Computed values

A cobalt-for-hafnium substitution in Hf1 O4 Zr1 (space group Pc, monoclinic) (net magnetization 4 μB (q = +1), 5 μB (q = 0), metastable geometry for q = +1) was studied in HISS (remark: the same atoms are lower as another defect; may be a broken-symmetry spin state; the carrier changes its orbital on the way; the host also self-traps holes; from an extrapolated curve; such barriers missed their lab check, and real ones can be far lower), where its hole capture barrier E_b (classical, CCD, initial charge state q = 0) equals 0.04 eV.
Within hybrid DFT (HSE06), an iridium-for-hafnium substitution in monoclinic HfO2 (space group P2_1/c, monoclinic) (spin state with total moment 0 μB for defect charge -1 and 1 μB for defect charge -2) (remark: a lower electronic state was found; one charge is never the lowest (negative U); the carrier changes its orbital on the way; one vibration describes it poorly; the host also self-traps holes; from an extrapolated curve; such barriers missed their lab check, and real ones can be far lower) is found to have a hole capture barrier E_b (classical, CCD, initial charge state q = -2) of 1.40 eV and a ΔE_b for h⁺ capture (Marcus), initial charge state -2 of 0.48 eV.
Within hybrid DFT (HSE06), a silver-for-gallium substitution in beta-Ga2O3 (Ga sublattice position coordinated by 6 O atoms, mean separation 2.00 Å, total spin magnetization 2 μB (charge state 0), 1 μB (charge state -1)) (remark: from an extrapolated curve; such barriers missed their lab check, and real ones can be far lower) is found to have a classical thermal barrier for electron capture from the 1D configuration-coordinate model, starting charge state 0 of 0.22 eV.
Within HISS, a silicon divacancy in 4H-SiC (hexagonal–hexagonal Si site pair, spin magnetic moment 6 μB at charge -2 and 5 μB at charge -3, in a higher-lying local minimum at charge -2) (remark: the same atoms are lower as another defect; the spin is unsure; the pair isn't bound at some charges; from an extrapolated curve; such barriers missed their lab check, and real ones can be far lower) is found to have a classical thermal barrier for electron capture from the 1D configuration-coordinate model, starting charge state -2 of 0.85 eV.
Within DD-r²SCAN, a copper interstitial in quartz (SiO2) (space group P3_221, trigonal) (spin state with total moment 0 μB for defect charge +1 and 1 μB for defect charge 0) (remark: one charge is never the lowest (negative U); one vibration describes it poorly; from an extrapolated curve; such barriers missed their lab check, and real ones can be far lower) is found to have a classical thermal barrier for electron capture from the 1D configuration-coordinate model, starting charge state +1 of 0.04 eV and a nonradiative electron capture barrier in the Marcus approximation, charge state +1 before capture of 0.01 eV.
Within hybrid DFT (HSE06), a cadmium-for-silicon substitution in beta-Si3N4 (space group P6_3/m, hexagonal) (spin state with total moment 2 μB for defect charge 0 and 1 μB for defect charge -1) (remark: the spin is unsure; from an extrapolated curve; such barriers missed their lab check, and real ones can be far lower) is found to have a hole capture barrier E_b (classical, CCD, initial charge state q = -1) of 0.02 eV and a ΔE_b for h⁺ capture (Marcus), initial charge state -1 of 0.00 eV.
An osmium-for-zirconium substitution in monoclinic ZrO2 (space group P2_1/c, monoclinic) (spin state with total moment 3 μB for defect charge +1 and 2 μB for defect charge 0) was studied in hybrid DFT (HSE06) (remark: from an extrapolated curve; such barriers missed their lab check, and real ones can be far lower), where its classical thermal barrier for electron capture from the 1D configuration-coordinate model, starting charge state +1 equals 0.99 eV.
Within HISS, vanadium (V, which isn't a vacancy) on Ga's site in InGaZnO4 (space group P2/m) (with its cations ordered, net spin 0 μB at charge +2 and 1 μB at charge +1) (remark: from an extrapolated curve; such barriers missed their lab check, and real ones can be far lower) is found to have a classical thermal barrier for electron capture from the 1D configuration-coordinate model, starting charge state +2 of 0.23 eV.
A defect pair of a hydrogen interstitial and a lattice vacancy in Ge (spin state with total moment 1 μB for defect charge 0 and 0 μB for defect charge -1) was studied in HISS (remark: the spin is unsure; a lower electronic state was found; from an extrapolated curve; such barriers missed their lab check, and real ones can be far lower), where its hole capture barrier E_b (classical, CCD, initial charge state q = -1) equals 0.08 eV.
A calcium interstitial in Si (spin state with total moment 1 μB for defect charge +1 and 2 μB for defect charge 0) was studied in hybrid DFT (HSE06) (remark: the spin is unsure; depends on the cell's size; from an extrapolated curve; such barriers missed their lab check, and real ones can be far lower), where its classical thermal barrier for electron capture from the 1D configuration-coordinate model, starting charge state +1 equals 0.01 eV.
A carbon interstitial in corundum (Al2O3) (spin state with total moment 0 μB for defect charge 0 and 1 μB for defect charge -1) was studied in DFT (r2SCAN) (remark: a lower electronic state was found; from an extrapolated curve; such barriers missed their lab check, and real ones can be far lower), where its hole capture barrier E_b (classical, CCD, initial charge state q = -1) equals 1.12 eV.
Within DFT (r2SCAN), a potassium-for-gallium substitution in Ga1 N1 (spin state with total moment 1 μB for defect charge -1 and 0 μB for defect charge -2) (remark: such barriers missed their lab check, and real ones can be far lower) is found to have a classical thermal barrier for electron capture from the 1D configuration-coordinate model, starting charge state -1 of 0.15 eV, a nonradiative electron capture barrier in the Marcus approximation, charge state -1 before capture of 0.34 eV and a ΔE_b for h⁺ capture (Marcus), initial charge state -2 of 0.26 eV.
Within hybrid DFT (HSE06), a zinc-for-lanthanum substitution in hexagonal La2O3 (spin state with total moment 2 μB for defect charge +1 and 1 μB for defect charge 0) (remark: the same atoms are lower as another defect; from an extrapolated curve; such barriers missed their lab check, and real ones can be far lower) is found to have a classical thermal barrier for electron capture from the 1D configuration-coordinate model, starting charge state +1 of 2.48 eV.
Interstitial N in wurtzite ZnO (space group P63mc) (net spin 2 μB at charge +1 and 1 μB at charge 0) was studied in HISS (remark: such barriers missed their lab check, and real ones can be far lower), where its classical thermal barrier for electron capture from the 1D configuration-coordinate model, starting charge state +1 equals 0.02 eV, its nonradiative electron capture barrier in the Marcus approximation, charge state +1 before capture equals 0.02 eV, its hole capture barrier E_b (classical, CCD, initial charge state q = 0) equals 0.39 eV and its ΔE_b for h⁺ capture (Marcus), initial charge state 0 equals 0.25 eV.